r2SCAN meta-GGA run on Ca2Pd2Ge (space group Fdd2), r2SCAN structure, axes c < a < b finished: specific Sharvin conductance, (111) plane = 0.105 ×10¹⁵ S/m²
DFT (PBEsol) run on orthorhombic LaAg2 (space group Imma, #74), r2SCAN-relaxed structure, a < b < c finished: specific Sharvin conductance, (111) plane = 0.517 ×10¹⁵ S/m²
DFT (PBEsol) run on orthorhombic Nb3B4 (space group Immm, #71), r2SCAN-relaxed structure, a < b < c finished: specific Sharvin conductance, (001) plane = 0.630 ×10¹⁵ S/m², specific Sharvin conductance, (100) plane = 0.824 ×10¹⁵ S/m², specific Sharvin conductance, (010) plane = 0.733 ×10¹⁵ S/m², specific Sharvin conductance, (110) plane = 0.739 ×10¹⁵ S/m², specific Sharvin conductance, (101) plane = 0.816 ×10¹⁵ S/m², specific Sharvin conductance, (011) plane = 0.729 ×10¹⁵ S/m²
r2SCAN meta-GGA run on cubic NaPd3O4 (space group Pm-3n, #223), after r2SCAN structural relaxation finished: specific Sharvin conductance, (001) plane = 0.321 ×10¹⁵ S/m², specific Sharvin conductance, (110) plane = 0.353 ×10¹⁵ S/m², specific Sharvin conductance, (111) plane = 0.375 ×10¹⁵ S/m²